Computed values

We ran r²SCAN-D4//PBE0-D3(BJ) on gaseous IrI4 and found that its energy of the quartet relative to the doublet is 24.1 kJ/mol.
We ran r²SCAN-D4//PBE0-D3(BJ) on gaseous Co(dmae)2 (dmae: 2-dimethylaminoethoxo) and found that its energy of the quartet relative to the doublet is 45.7 kJ/mol.
When gaseous Co(dmp)2 (dmp: 3-dimethylaminopropyl) is calculated with ωB97M(2)//PBE0-D3(BJ) (remark: a ground state's spin is unsure), the energy of the quartet relative to the doublet is 56.4 kJ/mol.